r²SCAN gives Rh3Zn2Ge (P-3m1, no. 164) a Bader volume averaged over Rh sites of 15.8 Å³, a Bader volume averaged over Zn sites of 10.2 Å³ and a Bader volume averaged over Ge sites of 12.3 Å³.